DFT results

When Ag3AsSn6 in P21/m is calculated with r²SCAN, the density is 6.31 g/cm³, the energy above competing phases is 71 meV/atom, the cohesive energy is 3.05 eV/atom and the states at Fermi level is 0.25 per eV per atom. When Mn4N3 in R-3m is calculated with r²SCAN, the density is 6.16 g/cm³, the energy above competing phases is 45 meV/atom, the cohesive energy is 4.44 eV/atom and the states at Fermi level is 0.34 per eV per atom. We ran r2SCAN+rVV10 on AsIn2N in P21 and found that its density is 6.19 g/cm³, its energy above competing phases is 60 meV/atom, its cohesive energy is 3.48 eV/atom and its states at Fermi level is 0.01 per eV per atom. We ran r²SCAN on CNiV in P-3 and found that its density is 6.82 g/cm³, its energy above competing phases is 115 meV/atom, its cohesive energy is 5.94 eV/atom and its states at Fermi level is 0.72 per eV per atom. In experiments on MnO2 (Pnma), the density is 4.874 g/cm³ (ramsdellite, from unit cell). When R-manganese dioxide is calculated with r2SCAN+U, the density is 4.83 g/cm³ and the energy above competing phases is -67 meV/atom. When ErHfZnSi2 in Cmcm is calculated with r²SCAN, the density is 8.62 g/cm³, the energy above competing phases is 80 meV/atom and the states at Fermi level is 0.34 per eV per atom. We ran r²SCAN on N5TaY2Zn2 in R-3m and found that its density is 7.33 g/cm³, its energy above competing phases is 96 meV/atom and its cohesive energy is 5.41 eV/atom. We ran r2SCAN+rVV10 on MoS6V2 in P63/mcm and found that its density is 4.13 g/cm³, its energy above competing phases is 52 meV/atom, its cohesive energy is 4.80 eV/atom and its states at Fermi level is 0.52 per eV per atom. We ran r2SCAN+rVV10 on XeBr2 in I4/mmm and found that its density is 3.59 g/cm³, its energy above competing phases is 88 meV/atom and its cohesive energy is 0.96 eV/atom. We ran r²SCAN on Al2Mn5Si3 in I4/mmm and found that its density is 5.18 g/cm³, its energy above competing phases is 76 meV/atom, its cohesive energy is 4.01 eV/atom and its states at Fermi level is 0.37 per eV per atom. We ran r2SCAN+rVV10 on CrTi2O7 in P-1 and found that its density is 3.52 g/cm³ and its cohesive energy is 6.01 eV/atom. We ran r²SCAN on palladium aluminate in Imma and found that its density is 5.23 g/cm³, its energy above competing phases is 283 meV/atom and its cohesive energy is 5.48 eV/atom. We ran r²SCAN on AgCu2Mg in P3 and found that its density is 7.19 g/cm³, its energy above competing phases is 27 meV/atom, its cohesive energy is 3.17 eV/atom and its states at Fermi level is 0.34 per eV per atom. When Co2Ru5 in C2/m is calculated with r²SCAN, the density is 11.54 g/cm³, the energy above competing phases is 28 meV/atom and the states at Fermi level is 0.80 per eV per atom. When Au5BeSb3V in Pm is calculated with r2SCAN+rVV10, the density is 11.87 g/cm³, the energy above competing phases is 128 meV/atom, the cohesive energy is 3.61 eV/atom and the states at Fermi level is 0.35 per eV per atom. Measurements on LiAlH4 (monoclinic, P21/c) find a density of 0.917 g/cm³. When LiAlH4 in P21/c is calculated with r²SCAN, the density is 1.24 g/cm³, the energy above competing phases is -8 meV/atom and the cohesive energy is 2.65 eV/atom. When Ru2SiSr in P21/m is calculated with r²SCAN, the density is 5.76 g/cm³, the energy above competing phases is 89 meV/atom, the cohesive energy is 5.16 eV/atom and the states at Fermi level is 0.60 per eV per atom. We ran r2SCAN+rVV10 on TiCoNi2Sb4 in R-3m and found that its density is 7.74 g/cm³, its energy above competing phases is 72 meV/atom, its cohesive energy is 4.19 eV/atom and its states at Fermi level is 0.30 per eV per atom. When Si2Tl5 in Cmmm is calculated with r²SCAN, the density is 9.37 g/cm³, the energy above competing phases is 36 meV/atom, the cohesive energy is 2.79 eV/atom and the states at Fermi level is 0.35 per eV per atom. When MgO5ScTa in P-1 is calculated with r2SCAN+U, the density is 5.92 g/cm³. We ran r²SCAN on CsIrZnH6 in Pnma (no spin) and found that its density is 6.08 g/cm³ and its cohesive energy is 2.82 eV/atom. When Au2O6RuSc in C2 is calculated with r²SCAN, the density is 8.50 g/cm³, the energy above competing phases is 55 meV/atom, the cohesive energy is 4.76 eV/atom and the states at Fermi level is 0.22 per eV per atom. Experimentally, Ga2O3 (R-3c) has a density of 6.44 g/cm³ (α, X-ray density). When α-gallia is calculated with r2SCAN+U, the density is 6.46 g/cm³. When Be13C5N2 in I-4m2 is calculated with r²SCAN, the density is 2.52 g/cm³, the energy above competing phases is 52 meV/atom and the cohesive energy is 5.32 eV/atom.